Simulation summary

[DFT (PBEsol)] calcium manganese iron silicide CaMnFeSi2 (I-4m2, no. 119), Cr-on-Fe substitution, 1 in every 5 substituted: density of states within about 0.4 eV of the Fermi level = 0.665 states/eV per atom, spin polarisation near the Fermi level = -21.39 %, net spin moment of the cell = 15.66 μB, largest spin moment on one atom = 1.978 μB
[DFT (r2SCAN)] intermetallic CaIrGa4 (Pmma, no. 51), Ge-on-Ga substitution (next to 2 Ca, 8 Ga and 2 Ir), 1 in every 16 substituted: density of states within about 0.4 eV of the Fermi level = 0.186 states/eV per atom
[WC] intermetallic CoIn5 (I4/mcm, no. 140): density of states within about 0.4 eV of the Fermi level = 0.530 states/eV per atom
[DFT (r2SCAN)] Cu7In6 (R-3m), Zn substituting for In (16-fold site), 1 in 24: density of states within about 0.4 eV of the Fermi level = 0.320 states/eV per atom
[DFT (r2SCAN)] La6GeBi2Te3 (C2/m, no. 12): density of states within about 0.4 eV of the Fermi level = 0.376 states/eV per atom
[DFT (r2SCAN)] intermetallic Mg2PdGa8 (P4/mmm, no. 123), neutral vacant Mg site, 33 atoms/cell: density of states within about 0.4 eV of the Fermi level = 0.330 states/eV per atom
[HSE12+SOC] intermetallic Hf2ZrIr9 (P4/mmm, no. 123): density of states within about 0.4 eV of the Fermi level = 0.455 states/eV per atom
[SCAN+rVV10] hafnium germanide Hf2Ge (I4/mcm, no. 140), Au-on-Ge substitution, 1 in every 8 substituted: density of states within about 0.4 eV of the Fermi level = 0.581 states/eV per atom
[DFT (r2SCAN)] intermetallic Fe2Pt2Ni3 (I4/mmm, no. 139), Zn-on-Pt substitution, 1 in every 10 substituted: density of states within about 0.4 eV of the Fermi level = 0.930 states/eV per atom, spin polarisation near the Fermi level = -62.62 %, net spin moment of the cell = 43.64 μB, largest spin moment on one atom = 3.096 μB
[DFT (PBEsol)] Ag2Sc2CdInAl2 (Cmmm, no. 65): density of states within about 0.4 eV of the Fermi level = 0.620 states/eV per atom, energy of mixing from AgScInAl and AgScCdAl in the Pmmm structure = 1.300 meV/atom
[r²SCAN+rVV10] intermetallic MgTi2Sn (P4/mmm, no. 123): density of states within about 0.4 eV of the Fermi level = 0.914 states/eV per atom
[DFT (PBEsol)] Sm3SbO3 (C2/m, no. 12): density of states within about 0.4 eV of the Fermi level = 3.227 states/eV per atom, spin polarisation near the Fermi level = 94.59 %, largest spin moment on one atom = 5.111 μB